DFT results

| compound | space group | functional | net magnetization [Bohr magnetons per atom] |
|---|---|---|---|
| Pb₂InTe₂Br | P2₁/m | r2SCAN+rVV10 | 0.0 |
| thiospinel FeSc₂S₄ | - | DFT (r2SCAN) | 0.0 |